Computed values

1. Ru(0001) with one hcp-bound O atom per four top-layer Ru atoms (2×2 periodicity), surface Ru atom (bonded to O and 9 Ru, and to C and Ru of the adsorbate; 1.1 Å below the adsorbate-free surface's top heavy atom; one of 2 alike) beside the adsorbed product of the step Ru(dmbd)(CO)3 → Ru(dmbd)(CO)2* + CO* (dmbd = 2,3-dimethylbutadiene), coverage 0.99 per nm²: RPBE ΔSCF on r2SCAN+rVV10 geometries (remark: its lab check passed, but had no case like this; the product may have lower forms) core-level Ru 3d5/2 binding energy (from the Fermi level, calibrated to one measured line) 280.09 eV, core-level Ru 3d5/2 binding-energy shift (relative to the substrate's own line) 0.09 eV
2. W(110) (clean surface), Ru atom (bonded to 7 C, and to W of the surface) of intact adsorbed tricarbonyl(2,3-dimethylbutadiene)ruthenium, coverage 0.88 per nm²: r2SCAN ΔSCF on r2SCAN+rVV10 geometries (remark: its lab check passed, but had no case like this; its calibration, in a metal, may not carry over; at best metastable, as a reacted form is lower; less sure for a transition metal in a compound) core-level Ru 3d5/2 binding energy (from the Fermi level, calibrated to one measured line) 280.78 eV
3. clean (110) surface of RuAl, surface Ru atom (bonded to H, 6 Al and 4 Ru; level with the adsorbate-free surface's top heavy atom; one of 2 alike) beside intact adsorbed Al(NMe2)3, coverage 1.00 per nm²: PBEsol ΔSCF on r2SCAN+rVV10 geometries (remark: its lab check passed, but had no case like this; its calibration, in a metal, may not carry over) core-level Ru 3d5/2 binding energy (from the Fermi level, calibrated to one measured line) 278.62 eV
4. amorphous SiO2 with 4.1 OH groups/nm², Ru atom (in a molecule with no bond to the surface; bonded to 7 C) of intact adsorbed tricarbonyl(1,3-cyclohexadiene)ruthenium, coverage 0.69 per nm²: r2SCAN ΔSCF on r2SCAN+rVV10 geometries (remark: its lab check passed, but had no case like this; one small patch, and a learned potential made the glass; the surface is metastable, as it has a lower form; its calibration, in a metal, may not carry over; less sure for a transition metal in a compound) core-level Ru 3d5/2 binding energy (from the vacuum level of the adsorbate-free surface, calibrated to one measured line) 287.14 eV